Simulation summary

[rev-vdW-DF2] adsorbed cyclo-CH(O)CH2CH2CHCHCH on the (111) surface of rhodium: shortest bond from adsorbate O to surface Rh = 2.09 Å, shortest bond from adsorbate C to surface Rh = 2.10 Å, O-C bond length within the adsorbate = 1.44 Å, longest C-C bond length within the adsorbate = 1.53 Å